{"compound": "chlorine-modified reconstructed m-HfO2(001), with O replaced by 2 Cl (2.8 per 100 Å²)", "system": "recoil ejection of HfCl from the surface, kick along the outward normal to the group HfCl as a whole, which has 3 Hf-O and 1 Hf-Cl bonds to the surface and whose Hf lies 2.27 Å below the highest atom, 1.06 nm² cell at 0 K, one trajectory after a recoil of 12.06 eV, the departing fragment being the kicked atoms with any ligands that hung on them, less any that have broken away", "method": "r2SCAN molecular dynamics", "remark": "may be off, as the trajectory didn't conserve energy well", "Δz_frag at t = 16.26 fs [angstrom]": 0.52, "Δz_frag at t = 33.76 fs [angstrom]": 1.02, "Δz_frag at t = 57.76 fs [angstrom]": 1.54, "Δz_frag at t = 88.69 fs [angstrom]": 2.00, "Δz_frag at t = 136.01 fs [angstrom]": 2.51, "Δz_frag at t = 178.01 fs [angstrom]": 3.00}